{"compound": "gaseous As(OH)3", "method": "PBE0-D3(BJ)", "shortest centre–ligand As–O bond length [Å]": 1.769, "r_max(As–O), central atom to ligand [Å]": 1.794, "q(As) of the central atom, IAO [e]": 1.28, "net atomic charge of the central arsenic atom by Bader partitioning [e]": 1.83}
{"compound": "gaseous As(OEt)3", "system": "name: triethoxyarsine", "method": "ωB97X-D3(BJ)", "smallest arsenic–oxygen internuclear separation (central atom to ligand) [Å]": 1.754, "maximum As–O distance (central atom to ligand) [Å]": 1.786, "minimum O-As-O angle [deg]": 94, "largest O–As–O bond angle [deg]": 101}
{"compound": "gaseous AsO2(OH)⁻", "system": "doublet, anion of: hydroxodioxoarsenic", "method": "ωB97X-D3(BJ)", "smallest arsenic–oxygen internuclear separation (central atom to ligand) [Å]": 1.656, "maximum As–O distance (central atom to ligand) [Å]": 1.833, "minimum O-As-O angle [deg]": 102, "largest O–As–O bond angle [deg]": 122}